Computed values

Calculations on Mn on Ga's site next to Sc on Ga's site in wurtzite GaN (space group P63mc) (charge -1, spin 5/2, about Cs symmetry, nucleus: Mn with 4 N at 2.06 to 2.08 Å, part of the defect and with the most spin) with PBEsol on HSE06 geometries (remark: not checked against measurements) yield a quadrupole coupling eQVzz/h of ⁵⁵Mn of -2.11 MHz.